Calculated properties

## Si5CGe4 in Imm2, ε_biax = +1% in the (001) plane
MACE-MPA-0 (machine-learned potential) results
energy relative to the unstrained cell: 1.107 meV/atom
mean in-plane stress, positive in tension: 0.921 GPa

## 10H-SiC in P3m1
DFT-LDA results
lattice constant a: 3.059 Å
lattice constant c: 25.02 Å
density: 3.284 g/cm³
mean distance to the nearest neighbour: 1.873 Å
measured: a = 3.08, c = 25.18 Å (10H); SiC (α (mainly 6H), P63mc): density = 3216 kg/m³ (ceramic, hot-pressed, Al-based sintering aid)

## PbZnS2 in R3m
GGA-PBEsol results
volume: 25.4 Å³ per atom

## BaGe2P2 in I4/mmm
RPBE results
remark: doubtful: it includes the strain energy of another functional's geometry
formation energy: -0.23 eV per atom